First-principles data

With DFT-LDA, we obtain for MnNa2H6 (space group Fm-3m) a volume of 9.9 Å³/atom. Calculations on a neutral Y-on-Pd antisite (next to 4 Ca and 8 Pd) in CaYPd6 (space group P4/mmm) (32-atom cell, from the pure elements) with r²SCAN-L (remark: doubtful: it includes the strain energy of another functional's geometry) yield a formation energy E_f of -0.59 eV. With DFT (PBEsol), we obtain for a neutral Zr-on-Fe antisite defect (ZrFe) in Fe3Zr2Ge (space group P6_3/mmc) (36 atoms per supercell, pure elements as reference) a formation energy E_f of 1.61 eV. With optB86b-vdW, we obtain for a (100)-oriented surface of ordered Hf0.5Ti0.5N (space group C2/m) (13.9 Å thick) a workfunction of 3.74 eV. With DFT (PBEsol), we obtain for MnInF3 (space group Ama2) (remark: not the ground state; doubtful: it relaxed to a cell whose proportions differ from the given one's by over 8%) a mh* (harmonic average over directions) of 3.371 mₑ and a maximum site-projected spin moment of 4.151 Bohr magnetons. Calculations on a neutral Au vacancy defect (VAu) in AuPtTi6 (space group Pm-3) (periodic cell with 32 atoms) with DFT (r2SCAN) yield an average DOS within approximately ±0.4 eV of the Fermi level of 1.124 states/eV per atom. With DFT (r2SCAN), we obtain for AlPtW5Ti (space group Pmm2) an average DOS within approximately ±0.4 eV of the Fermi level of 0.832 states/eV per atom, an isotropic shear modulus μ (Hill approximation) of 110.9 GPa, a Young's modulus (Voigt–Reuss–Hill average) of 291.8 GPa, a ν_VRH of 0.316, a longitudinal wave speed cL in a polycrystal of 5.096 km s⁻¹ and an isotropic aggregate VS of 2.644 km s⁻¹. With LAK, we obtain for a neutral H interstitial in C14 Be2W (space group P63/mmc) (36-atom cell) an average DOS within approximately ±0.4 eV of the Fermi level of 0.172 states/eV per atom. Calculations on ZnPd14Sc (space group P4/mmm) with PET-OMat-S (machine-learned potential) yield an incompressibility of 151 GPa. Calculations on K2Li2SnTe4 (space group Fmm2) with MACE-MPA-0+D3(BJ) (machine-learned potential) yield a volume of 30.9 Å³/atom. With DFT (r2SCAN), we obtain for Bi2S3O12 (space group C2/c) a calculated largest gap near EF of 5.032 eV and a calculated occupied-unoccupied gap of 5.032 eV. With hybrid DFT (HSE06), we obtain for Sn2GeN4 (space group Imma) a calculated band gap Eg of 1.68 eV. With rVV10, we obtain for Sn2GeCl8 (space group P2_1/c) an effective mass of electrons of 2.64 mₑ. With EAM (force field), we obtain for a (10-10)-oriented surface of Al2Mo3Ti3 (space group R32) (8.1 Å thick) an E_surf of 1.41 J m⁻². With DFT (r2SCAN), we obtain for a (001) slab of Ni5Pt6Mo (thickness ≈ 11 Å, indexed as {110} in the underlying tetragonal cell, Pd substituted for the outermost Ni) a magnetic moment per atom of 0.26 μB/atom. Calculations on a neutral Te vacancy (site 1 of 4) in CdZnSeTe (space group P1) (32-atom cell, from the pure elements) with PBEsol+D3(BJ) (remark: doubtful: it includes the strain energy of another functional's geometry) yield a formation energy E_f of 3.52 eV. Calculations on the (110) surface of SrCaAg2 (space group P4/mmm) (8.0 Å film) with r²SCAN+D3(BJ)-ATM yield a calculated band gap Eg of 0.00 eV. Calculations on a neutral Ti-on-Sn antisite defect (TiSn) in SnAlTi4C2 (space group P-6m2) (32 atoms per supercell, pure elements as reference) with MACE-MPA-0 (machine-learned potential) yield a formation energy E_f of 0.69 eV. With r²SCAN+D3(BJ)-ATM, we obtain for a neutral Zn-on-Pd antisite defect (ZnPd) in ZnPdSr2 (space group R3m) (periodic cell with 28 atoms) an average DOS within approximately ±0.4 eV of the Fermi level of 0.635 states/eV per atom. Calculations on a two-dimensional structure of ZrSe2Br2 (space group P-1) (2-layer slab) with DFT (r2SCAN) yield an ionization energy of 6.04 eV. Calculations on Mo2WTa (space group Imm2) with hybrid DFT (HSE06) yield an average DOS within approximately ±0.2 eV of the Fermi level of 0.340 states/eV per atom and an average electron speed at the Fermi level of 8.643 10⁵ m/s. Calculations on Mo replacing Cr (MoCr) (next to 8 Au and 4 Cr) in Au5Cr3 (space group Cmmm) (1 out of 12) with DFT (r2SCAN) (remark: not the ground state; doubtful) yield an average DOS within approximately ±0.4 eV of the Fermi level of 0.533 states/eV per atom, a degree of spin polarisation around EF of 35.89 %, a net magnetic moment of the simulation cell (spin only) of 44.38 Bohr magnetons and a maximum site-projected spin moment of 3.965 Bohr magnetons. With DFT-LDA, we obtain for S replacing P (SP) (site 2 of 2) in In6NP4As (space group R3) (1 out of 8) a calculated occupied-unoccupied gap of 0.000 eV. Calculations on neutral interstitial Zn (Zn(i)) in ZnHf5Sb3 (space group P6_3/mcm) (periodic cell with 36 atoms) with DFT (r2SCAN) yield an average DOS within approximately ±0.4 eV of the Fermi level of 0.421 states/eV per atom.